Simulation summary

* Ta₂NbAsP₂ (space group Amm2, No. 38), (010)-oriented surface, 19.9 Å film: HSE06 (remark: doubtful: it includes the strain energy of another functional's geometry) specific surface energy 2.82 J/m²
* Zr₄PtSi (space group P4/mcc, No. 124): HSE06 DOS near EF (about ±0.4 eV) 0.737 states/eV per atom
* aluminium sulphide (space group C2/m, No. 12), (100)-oriented surface, 22.3 Å film: HSE12 E_vac − E_CBM 4.08 eV
* In₄P₃Sb (space group R3m, No. 160), (112̄0)-oriented surface, 4.3 Å film: LDA (remark: doubtful: it includes the strain energy of another functional's geometry) specific surface energy 0.53 J/m²
* CaLa2CoO6 (space group R-3), neutral F interstitial, 30-atom cell, from the pure elements: r2SCAN+rVV10 (remark: doubtful: it includes the strain energy of another functional's geometry) ΔEf -1.02 eV
* RbNaPb2As2 (space group P3m1), (11-20) surface, 6.4 Å film: HISS ionization potential 3.82 eV
* NaCd2InS4 (space group I-42m), (100) surface, 6.0 Å film: HISS (remark: doubtful: it includes the strain energy of another functional's geometry) specific surface energy 0.59 J/m²
* Al₃GaSb₂As₂ (space group Amm2, No. 38): LDA (remark: doubtful: it includes the strain energy of another functional's geometry) E_form -0.18 eV/atom